PET-OMat-S (machine-learned potential) run on AgLa3O6 (P2/m), lutetium atom occupying a lanthanum lattice site (6-fold site), 1 in 12 finished: ΔE_sub = -0.10 eV
hybrid DFT (HSE06) run on PtNi2F8 (C2/m), (001) surface plane, 8.3 Å film (remark: not the ground state) finished: electron affinity (EA) = 4.79 eV
DFT (r2SCAN) run on AuPdSc2 (P4/mmm) finished: density of states within about 0.4 eV of the Fermi energy = 0.689 states/eV per atom
optB86b-vdW run on IrMn8Nb3 (P3m1), neutral niobium vacancy (next to 1 Ir, 12 Mn and 3 Nb), 36-atom cell finished: density of states within about 0.4 eV of the Fermi energy = 1.270 states/eV per atom
DFT (r2SCAN) run on AlGa2BP4 (P3m1), neutral gallium vacancy (site 1 of 2), 32-atom cell finished: average outward displacement of the defect's nearest neighbors = -0.123 angstrom, largest host-atom relaxation distance = 0.193 angstrom
DFT-PBEsol run on Zn5HgSe3Te3 (Cm), bismuth atom occupying a tellurium lattice site (site 2 of 3), 1 in 9 (remark: doubtful) finished: ΔE_sub = 1.87 eV
SCAN+rVV10 run on NbK2Cl2Br4 (C2/m), (001) surface plane, 11.8 Å film finished: theoretical bandgap = 0.00 eV
hybrid DFT (HSE06) run on VW3CN3 (P3m1), neutral C vacancy, 32-atom cell finished: density of states within about 0.4 eV of the Fermi energy = 0.343 states/eV per atom